{"formula": "monoclinic YCaP7O20", "sg": "C2/c, No. 15", "xc": "r2SCAN", "mean on site force constant (Ca) [N/m]": 146, "mean on site force constant (Y) [N/m]": 255, "mean on site force constant (P) [N/m]": 1049, "mean on site force constant (O) [N/m]": 403}